compound	case	theory	remark	result
a free-standing (101) film of 6 cation layers cut from tetragonal (P42/nmc) HfO2	indexed on a 3.6 × 3.6 × 5.2 Å cell, bare, doped with 1 N for O and 1 F for O per 45 Å² cell, dopants in the second cation layer	one-shot HSE06 on r2SCAN+rVV10 orbitals and geometries	not checked against measurements; includes the doped film's leaving its phase	solution energy (taking up HF and NH3 and giving off H2O) 0.493 eV per N
unsupported (001) nanosheet comprising 6 cationic layers of orthorhombic Pca21-ZrO2	polar axis c, 1×2 cell, with 2 × (OH⁻ added on the positive face and H⁺ added on the negative face), doped with 2 N for O and 1 O vacancy per 53 Å² cell, dopants in the middle layers	r2SCAN on r2SCAN+rVV10 geometries	not checked against measurements; the doped film is only metastable	nitrogen incorporation energy with uptake of NH3 and release of H2O 3.117 eV per N
a free-standing (101) film of 6 cation layers cut from tetragonal (P42/nmc) Hf0.5Zr0.5O2	indexed on a 3.6 × 3.6 × 5.2 Å cell, Hf and Zr in alternate planes, bare, doped with 2 N for O and 1 O vacancy per 45 Å² cell, dopants in the middle layers	one-shot HSE06 on r2SCAN+rVV10 orbitals and geometries	not checked against measurements; the doped film is only metastable	nitrogen incorporation energy with uptake of NH3 and release of H2O 2.667 eV per N